First-principles data

crystal, case, functional, remark, E(host + dissolved gas) − E(host) − E(free gas) [eV], zero-point energy correction to the solution energy [eV]
amorphous-phase Al2O3, "one He atom, min.-energy site, 1 cell, d(center–nearest atom) = 2.59 Å in pristine glass, min. contact d(He···O) = 2.63 Å", r2SCAN+rVV10, not checked against measurements; a learned potential made the glass, 0.05, 0.04